Computed values

| Compound | Symmetry | Case | Theory | Result |
|---|---|---|---|---|
| SrMn7O12 | Im-3 | - | r2SCAN+U | rms displacement along one axis at 0 K (Sr) 0.037 Å; rms displacement along one axis at 0 K (Mn) 0.039 Å; rms displacement along one axis at 0 K (O) 0.056 Å |
| CaMg(PO4)F | #15 | evaluated at temperature T = 300 K | r²SCAN | cubic forces at classical thermal displacements percent of harmonic 14; four phonon percent of heat carrying phonons scattering 20; tunnelling percent of conductivity 30 |